First-principles data

Ta2ZrTiN4 (space group Cmmm) was studied in DFT-HSE06 (remark: doubtful: the k-mesh, or the interpolation on it, may be too coarse), where its mean density of states in a window of roughly ±0.2 eV centred on EF equals 0.329 states/eV per atom.
Within PET-OMat-S (machine-learned potential), BaCuGa3 (space group I4mm) is found to have a compression modulus of 50 GPa.
InAlSe3 (space group Cc) was studied in DFT-r2SCAN, where its effective mass of electrons equals 0.21 m0.
MgPt2Si2 (space group C2/m) was studied in DFT-PBEsol, where its mean density of states in a window of roughly ±0.2 eV centred on EF equals 0.275 states/eV per atom, its Hill shear modulus equals 57.46 GPa, its aggregate Young's modulus Y (VRH) equals 152.5 GPa, its orientationally averaged unscreened plasma frequency equals 4.449 eV, its product of resistivity and electron mean free path, averaged over directions equals 17.43 10⁻¹⁶ Ω m² and its ν_VRH equals 0.327.
Within MACE-MPA-0 (machine-learned potential), CrGeS2 (space group R-3m) (on the lattice of CrSnS2) is found to have a lowest Γ-point phonon frequency excluding acoustic modes (imaginary reported as negative) of -142.1 1/cm.
Within DFT-PBEsol, Zr3Sc3Ru2Rh4 (space group I4/mmm) is found to have a mean density of states in a window of roughly ±0.4 eV centred on EF of 0.516 states/eV per atom, a Hill shear modulus of 62.61 GPa, an aggregate Young's modulus Y (VRH) of 167.5 GPa, an elastic modulus C11 of 259.8 GPa, an elastic modulus C12 of 132.8 GPa and an elastic modulus C13 of 123.9 GPa.
SrPbAlTaO6 (space group F-43m) was studied in HLE17 (remark: doubtful), where its reciprocal of the direction-averaged inverse hole effective mass equals 1.541 m0.
CrP4 (space group Immm) was studied in SCAN+rVV10, where its mean density of states in a window of roughly ±0.4 eV centred on EF equals 0.314 states/eV per atom, its spin polarization near EF equals 16.88 % and its largest local magnetic moment (spin contribution) equals 2.360 Bohr magnetons.
VNbWC3 (space group I4mm) was studied in DFT-r2SCAN, where its unit cell dimension a equals 3.077 Å, its cell length c equals 13.06 Å, its ρ equals 9.772 g/cm^3, its avg. NN distance rNN equals 2.099 Å, its shortest center-to-vertex distance in the Nb coordination polyhedron equals 2.102 Å and its longest Nb bond length in the first coordination shell equals 2.311 Å.
FeS (space group P4/nmm) (-1% uniaxial strain along [100]) was studied in rVV10, where its lowest Γ-point phonon frequency excluding acoustic modes (imaginary reported as negative) equals 243.0 1/cm.
Fe7Ni (space group Im-3m) was studied in PBEsol+SOC, where its magnetization M equals 2.3 μ_B/atom.
Pd2CoNi (space group C2/m) was studied in DFT-PBEsol, where its mean atomic volume equals 13 A^3/atom.